DFT results

- Cs2Hg2S3 in C2/m: evGW0@PBEsol computed Eg 1.6 eV